Simulation summary

According to TASK, a Si vacancy with added 2 H near the interface of nitrided SiO2 on 4H-SiC(11-20) (2.2 Å into the 4H-SiC from interface 1) (remark: one site in one model; shallow levels aren't counted; the defect moves or rebonds away from this site; includes a wider rearrangement of the stack; a broken-symmetry spin state) has a stable charge with the Fermi level at the VBM of 4H-SiC of 2 e and a stable charge with the Fermi level at the CBM of 4H-SiC of -2 e.